Simulation summary

With DFT (LDA), we obtain for CLaMo2Si2 (#123) (remark: doubtful: it includes the strain energy of another functional's geometry) an enthalpy of formation of -0.53 eV/atom.

Calculations on Cl3MoN (#2) with HISS yield a computed energy gap of 3.18 eV.

With DFT-HSE06, we obtain for a neutral Rh vacancy in Y5Rh2Au (Fmmm) (32-atom cell, from the pure elements) (remark: doubtful: it includes the strain energy of another functional's geometry) a formation energy of 2.73 eV.

Calculations on neutral Cu_i in O9S2U (#2) (24-atom simulation cell) with PBEsol+U yield a computed largest gap near EF of 0.861 eV and a computed energy gap between occupied and unoccupied states of 0.577 eV.

With PBEsol+DMFT, we obtain for Zn_V in MgO4V2 (#141) (substitution level 1/8) a maximum PM-phase persistent d-shell moment of 1.808 μB and a largest instantaneous d-shell magnetic moment of 2.087 μB.

With HSEsol+SOC, we obtain for the (110) surface plane of Ir2MgSc3 (#123) (film thickness 6.6 Å) a computed energy gap of 0.00 eV.

Calculations on neutral Pb_Te (next to 6 Pb) in MgPb3Se2Te2 (#160) (32-atom supercell, referenced to the pure elements) with MACE-MPA-0 (machine-learned potential) yield a formation energy of 1.94 eV.

With GW (G₀W₀@HSE06), we obtain for O substituting for F (next to 8 F, 1 La, 1 Na and 2 Sr) in NaSrLaF6 (P3) (5.56% O) (remark: doubtful) a computed largest gap near EF of 6.258 eV.

Calculations on Rh_Ag in chalcopyrite AgInTe2 (substitution level 1/10) with DFT-PBEsol (remark: doubtful) yield a M_tot per cell of 0.498 μB and a largest on-site spin moment of 0.227 μB.

Calculations on neutral Va_Co in CoFe4NiPd2 (#123) (32-atom simulation cell) with DFT-PBEsol yield a N(E) within ~0.4 eV of EF of 0.888 states/eV per atom, a spin polarisation of the electronic states near the Fermi level of -44.95 %, a M_tot per cell of 53.82 μB and a largest on-site spin moment of 2.828 μB.

Calculations on a (100) thin film of F2HTl (thickness: approx. 9 Å, indexing: ordered cell, substitution: Br for outermost F) with DFT-PBEsol yield an ionization potential of 6.96 eV.

With PET-MAD-S 1.6 (machine-learned potential), we obtain for neutral Va_Nb in NbPd4Pt (#65) (36-atom supercell, referenced to the pure elements) a formation energy of 2.89 eV.